Simulation summary

[DFT-r2SCAN] LaNaSiO4 [Pnma, no. 62]: computed electronic band gap = 5.05 eV
[DFT-HSE06] SmKSe2 [R-3m, no. 166] (remark: 4f levels left out): computed electronic band gap = 2.64 eV
[DFT-HSE06] UIn2CaTe4 [P2/m, no. 10]: computed electronic band gap = 0.00 eV
[DFT-HSE06] La2O2(O2) [Immm]: computed electronic band gap = 4.51 eV
[DFT-r2SCAN] Ta3MoCr8 [P3m1]: computed electronic band gap = 0.00 eV
[r²SCAN+U] CoCu3Cl2F6 [C2/m, no. 12]: computed electronic band gap = 1.25 eV
[r²SCAN+rVV10] C12H12NaO12Sm [C2221] (remark: 4f levels left out): computed electronic band gap = 3.06 eV
[r²SCAN+rVV10] InLaBaSe4 [P21/m, no. 11]: computed electronic band gap = 1.56 eV